Calculated properties

[DFT (PBE)] FePtPdNi [Pmmm]: density of states within about 0.2 eV of the Fermi energy = 0.838 states/eV per atom, mean carrier speed at the Fermi energy = 3.046 10⁵ m/s, electron spin polarization in an energy window around EF = -57.42 %, max. atomic spin moment ms = 3.153 μB
[LAK] rhombohedral HfMoCSi [R3m, no. 160], at the lattice parameters of NbMoCSi: density of states within about 0.2 eV of the Fermi energy = 0.458 states/eV per atom, mean carrier speed at the Fermi energy = 3.981 10⁵ m/s
[rev-vdW-DF2] trigonal ZrTi2N3 [P-3m1, no. 164]: density of states within about 0.2 eV of the Fermi energy = 0.367 states/eV per atom
[DFT (PBEsol)] hexagonal AuC6 [P6/mmm, no. 191], pressurized to 6 GPa: density of states within about 0.2 eV of the Fermi energy = 0.130 states/eV per atom